Crystal, System, Method, Remark, Oxygen-17 quadrupolar coupling C_Q [MHz], η (EFG)
amorphous InGaZnO4 of low density (4.75 g/cm³), "O atom (bonded to 1 In and 2 Ga; 3.58 Å from the defect) at interstitial H (charge +1; as a hydroxyl; nearest metals Zn at 2.4 Å, Ga at 2.5 Å, Ga at 2.6 Å, In at 2.8 Å and In at 3.0 Å)", DFT (r2SCAN), such values missed their lab check; a learned potential made the glass; includes a lasting rearrangement of the glass, -5.86, 0.89